Calculated properties

Task: estimate the band alignment (HSE06, as a correction to r²SCAN) result for the (100) surface of LuAlO3 (Pnma) (against: InP) (remark: about 0.6 eV less on a face of like energy).
Answer: HSE06 hole injection barrier from InP 2.22 eV and HSE06 barrier min(Φ<sub>e</sub>, Φ<sub>h</sub>) for injection from InP at the most stable surface 2.22 eV